Simulation summary

Q: What does PET-MAD-S 1.6 (machine-learned potential) give for ScMo2Si2 in P4/mbm?
A: The bulk elastic modulus is 174 GPa.

Q: What does PBEsol give for BaMg4Ga2Al in #123?
A: The bulk elastic modulus is 41 GPa.